Simulation summary

* W3Rh2Pt (space group P3m1): LDA density of states within about 0.2 eV of the Fermi level 0.907 states/eV per atom
* strontium disilicide (SrSi2) (space group P-3m1): PBEsol density of states within about 0.2 eV of the Fermi level 0.236 states/eV per atom, mean Fermi velocity 6.225 10⁵ m/s, shear modulus (Hill average) 35.41 GPa, Young's modulus (Hill average) 88.53 GPa, Drude plasma energy (mean over directions) 3.501 eV, Drude plasma energy (in the basal plane) 3.769 eV
* CuNiSb (space group F-43m): r2SCAN density of states within about 0.2 eV of the Fermi level 0.472 states/eV per atom, mean Fermi velocity 8.488 10⁵ m/s, Drude plasma energy (mean over directions) 7.436 eV, resistivity times mean free path, ρλ (mean over directions) 7.536 10⁻¹⁶ Ω m²
* Hf2ZrAg (space group P4/mmm): HSE06 density of states within about 0.2 eV of the Fermi level 0.637 states/eV per atom, mean Fermi velocity 3.203 10⁵ m/s
* CuPd2 (space group I4/mmm), keeping the PtPd2 lattice: LDA density of states within about 0.2 eV of the Fermi level 1.221 states/eV per atom, mean Fermi velocity 3.082 10⁵ m/s
* CdRhNiPb (space group F-43m): LDA density of states within about 0.2 eV of the Fermi level 0.745 states/eV per atom, mean Fermi velocity 4.697 10⁵ m/s
* SrPtF (space group R-3m), keeping the BaPtF lattice: PBEsol density of states within about 0.2 eV of the Fermi level 0.394 states/eV per atom
* VSTe (space group R-3m): r2SCAN+D3(BJ) density of states within about 0.2 eV of the Fermi level 0.579 states/eV per atom, spin polarisation near the Fermi level 72.43 %, largest spin moment on one atom 1.484 μB
* MgHfZn (space group I4mm): OFR2 density of states within about 0.2 eV of the Fermi level 0.590 states/eV per atom, mean Fermi velocity 4.577 10⁵ m/s
* HfAl5 (space group Cmmm), -1% uniaxial strain along [001]: r2SCAN-L density of states within about 0.2 eV of the Fermi level 0.526 states/eV per atom, energy relative to the unstrained cell 0.328 meV/atom, uniaxial stress, positive in tension -1.240 GPa
* Mg3IrAu2 (space group P4/mmm): LDA density of states within about 0.2 eV of the Fermi level 0.281 states/eV per atom
* TiRhGe (space group P6_3/mmc): r2SCAN+D3(BJ) density of states within about 0.2 eV of the Fermi level 0.576 states/eV per atom